Simulation summary

monoclinic As3 Ga2 In3 P2 in C2, in the In3Ga2P2Sb3 lattice; PET-MAD-S 1.6 (machine-learned potential) (remark: without LO-TO splitting); highest zone-center phonon: 284 cm-1
tetragonal Al5 Mo1 Sc2 in I4mm; DFT (PBEsol) (remark: without LO-TO splitting); highest zone-center phonon: 396 cm-1
orthorhombic Ge2 O8 Si1 Zr1 in Immm, at a pressure of 5 GPa; DFT (PBEsol) (remark: without LO-TO splitting); highest zone-center phonon: 891 cm-1
monoclinic S5 Se1 Sr6 in C2/m; r2SCAN meta-GGA (remark: without LO-TO splitting); highest zone-center phonon: 241 cm-1
La6Cu2SiGeSe14 in P3, -3.6% uniaxial strain along [1-100]; DFT (PBEsol) (remark: without LO-TO splitting); highest zone-center phonon: 424 cm-1
trigonal Cd1 S4 Se2 Zn5 in P3m1; r2SCAN meta-GGA (remark: without LO-TO splitting); highest zone-center phonon: 341 cm-1
L11 PtCu in R-3m, +4.5% biaxial strain in the (11-20) plane; MEAM (force field) (remark: without LO-TO splitting); highest zone-center phonon: 128 cm-1
Y2ScGaN4 in Pmmm; PET-MAD-S 1.6 (machine-learned potential) (remark: without LO-TO splitting); highest zone-center phonon: 642 cm-1
orthorhombic Hg1 S2 Zn1 in Pna21, (001)-plane biaxial strain: +2%, cell clamped out of plane; DFT (PBEsol) (remark: without LO-TO splitting); highest zone-center phonon: 306 cm-1
orthorhombic Pd1 Y1 in Cmcm; HSE06 hybrid DFT (remark: without LO-TO splitting); highest zone-center phonon: 167 cm-1
cubic Co1 Ge1 Mn2 in F-43m, under +4.5% shear between [110] and [001]; HSE06 hybrid DFT (remark: doubtful: the run may have ended in a false, metastable or unconverged electronic or spin state; without LO-TO splitting); highest zone-center phonon: 282 cm-1
tetragonal Ge2 La1 in I41/amd, in the LaSi2 lattice; r2SCAN meta-GGA (remark: without LO-TO splitting); highest zone-center phonon: 289 cm-1
orthorhombic As2 Ba1 Cu4 in Cmmm, (100) plane strained biaxially by -1.2%; r2SCAN meta-GGA (remark: without LO-TO splitting); highest zone-center phonon: 257 cm-1
HfTi2S6 in P-31m, -1.5% biaxial strain in the (0001) plane; PET-MAD-S 1.6+D3(BJ) (machine-learned potential) (remark: without LO-TO splitting); highest zone-center phonon: 389 cm-1
LaNiCuGa in R3m, -1.5% uniaxial strain along [1-100]; MACE-MPA-0 (machine-learned potential) (remark: without LO-TO splitting); highest zone-center phonon: 211 cm-1
trigonal Ga1 In2 P3 in P3m1, (0001) plane strained biaxially by -2.25%; r2SCAN meta-GGA (remark: without LO-TO splitting); highest zone-center phonon: 372 cm-1